1. cubic calcium sulfide (100) on a hexagonal beryllium oxide (11-20) substrate: r2SCAN+rVV10 ideal work of separation 0.393 J/m², closest atomic contact across the interface 2.36 Å, interface dipole potential -0.109 eV
2. bcc sodium (100) on a tetragonal NbPd₃ (001) substrate, coincidence cell 3: r2SCAN+rVV10 ideal work of separation 1.56 J/m², closest atomic contact across the interface 2.81 Å, contact potential difference Φ(Na) − Φ(NbPd₃) -1.70 eV
3. R3c ZnSnO3(11-20) on Pm-3m SrTiO3(110): r2SCAN+rVV10 ideal work of separation 2.84 J/m², closest atomic contact across the interface 1.90 Å, interface dipole potential 1.29 eV
4. rhombohedral molybdenum disulfide (0001) on an orthorhombic cesium peroxide (010) substrate: r2SCAN+rVV10 ideal work of separation 0.450 J/m², closest atomic contact across the interface 3.28 Å, interface dipole potential 2.45 eV
5. cubic LaCd (110) on a tetragonal diiron boride (211) substrate: r2SCAN+rVV10 ideal work of separation 2.92 J/m², closest atomic contact across the interface 2.55 Å, contact potential difference Φ(LaCd) − Φ(Fe₂B) -1.54 eV
6. cubic LuMg (110) on an orthorhombic nickel monosilicide (001) substrate, coincidence cell 2: r2SCAN+rVV10 ideal work of separation 3.23 J/m², closest atomic contact across the interface 2.56 Å, contact potential difference Φ(LuMg) − Φ(NiSi) -0.753 eV
7. tin selenide (100) [Pnma] on a rhombohedral KPrS₂ (10-14) substrate: r2SCAN+rVV10 ideal work of separation 0.545 J/m², closest atomic contact across the interface 2.92 Å, interface dipole potential 0.772 eV
8. Mg(0001) on TaN-ended Ta2N(11−21) (ε-Fe2N structure): r2SCAN+rVV10 ideal work of separation 2.50 J/m², min(W_sep, 2γ_metal) 1.33 J/m², wetting angle θ 0 deg, interface spacing 2.22 Å